Calculated properties

We ran r2SCAN on hexagonal Ba7Cl2F12 (#174) and found that its rms displacement at 298 K (Ba, c) is 0.097 Å, its rms displacement at 298 K (Ba, perpendicular to c) is 0.094 Å, its rms displacement at 298 K (Cl, c) is 0.115 Å, its rms displacement at 298 K (Cl, perpendicular to c) is 0.123 Å, its rms displacement at 298 K (F, c) is 0.122 Å and its rms displacement at 298 K (F, perpendicular to c) is 0.121 Å.
We ran r2SCAN on CoSbS3 (Pnma) and found that its highest phonon frequency is 379 cm-1, its mean phonon frequency is 228 cm-1, its Debye temperature of the mean phonon frequency is 438 K, its widest phonon gap is 0 cm-1, its zero point energy is 42.4 meV/atom and its isochoric specific heat at 298 K is 0.402 J/(g K).
When n-type carriers in rhombohedral Bi2MgTe4 (#166) is calculated with r²SCAN with spin–orbit coupling (remark: The undoped crystal's own electrons and holes change the coefficient by 10 μV/K or more up to 10¹⁹ per cm³ at 600 K and up to 10¹⁹ at 900 K, and the second set's often at heavier doping and lower temperature too. Those values hang on the gap, and on giving electrons and holes the same relaxation time. r2SCAN usually makes a gap too narrow. HSE06 gives these bands a gap of 0.32 eV), the highest power factor over relaxation time (300 K) is 3.2 ×10¹⁰ W/(m K² s), the highest power factor over relaxation time (600 K) is 9.1 ×10¹⁰ W/(m K² s) and the highest power factor over relaxation time (900 K) is 18 ×10¹⁰ W/(m K² s).
We ran r²SCAN with spin–orbit coupling on holes in SrLaCuTe2S (Cmcm) (remark: The undoped crystal's own electrons and holes change the coefficient by 10 μV/K or more up to 10¹⁸ per cm³ at 900 K, and the second set's often at heavier doping and lower temperature too. Those values hang on the gap, and on giving electrons and holes the same relaxation time. r2SCAN usually makes a gap too narrow. HSE06 gives these bands a gap of 1.07 eV) and found that its Seebeck coefficient at 900 K (doping 1e+18 per cm³) is 393 μV/K, its Seebeck coefficient at 900 K (doping 1e+19 per cm³) is 466 μV/K, its Seebeck coefficient at 900 K (doping 1e+20 per cm³) is 280 μV/K and its Seebeck coefficient at 900 K (doping 1e+21 per cm³) is 125 μV/K.